We ran DFT (PBEsol) on ScC in Immm and found that its V/N is 12.5 Å³ per atom.